Simulation summary

Task: estimate the r2SCAN meta-GGA result for a two-dimensional structure of MoS2 (same cell size and shape as VS2).
Answer: calculated electronic band gap 0.00 eV